Simulation summary

Crystal  Space group  Case  observed  Theory  Result
ordered Sn<sub>0.5</sub>Ge<sub>0.5</sub>S<sub>2</sub>  -  2D sheet, -1% in-plane uniaxial strain perpendicular to the shortest lattice vector  -  WC  ionization potential 6.88 eV
trigonal Te  P3221  -0.75% biaxial strain in the (0001) plane  -  PBE+D3(BJ)  lowest optical phonon at the zone centre (negative if imaginary) 80.21 cm⁻¹
ordered MgCl<sub>1.5</sub>Br<sub>0.5</sub>  No. 187  -  -  PBEsol  mean electron mass 0.36 electron masses
SrCaCu<sub>2</sub>O<sub>4</sub>  No. 123  -  -  AM05  volume 12.4 Å³ per atom
GePb<sub>5</sub>C<sub>5</sub>Sn  No. 8  -  -  LDA  energy of formation 1.21 eV per atom
Cd4Te3Se  P-43m  -  -  revTPSS  energy of formation -0.40 eV per atom
Cd2OS  P3m1  -  -  PBEsol  density 5.588 g/cm³; mean distance to the nearest neighbour 2.281 Å; lattice constant a 3.846 Å; lattice constant c 6.329 Å; mean distance from the Cd site to its 4 nearest neighbours 2.371 Å
MnFe<sub>4</sub>Co<sub>3</sub>  No. 6  ε_[001] = -1%, uniaxial  -  PBEsol  lattice constant a 4.866 Å; lattice constant b 3.983 Å; lattice constant c 4.823 Å; density 8.568 g/cm³; mean distance to the nearest neighbour 2.408 Å; shortest distance from Mn to its first shell of neighbours 2.405 Å
K<sub>3</sub>NbO<sub>8</sub>  No. 121  -  -  PBE  energy of formation -1.42 eV per atom
MnRhNiSn  No. 216  biaxial ε<sub>∥</sub> = +1%, (111) plane  -  PBEsol  theoretical band gap 0.00 eV
Ge<sub>2</sub>SiN<sub>4</sub>  No. 122  biaxial ε<sub>∥</sub> = -1%, (001) plane  -  PBE  energy relative to the unstrained cell 1.996 meV/atom; mean in-plane stress, positive in tension -2.758 GPa
quartz (SiO<sub>2</sub>)  No. 154  ε_[0001] = +1.2%, uniaxial  unstrained SiO2 (α-quartz, P3121): electronic permittivity = 2.4  PBEsol  lowest optical phonon at the zone centre (negative if imaginary) 119.0 cm⁻¹; mean electronic relative permittivity 2.470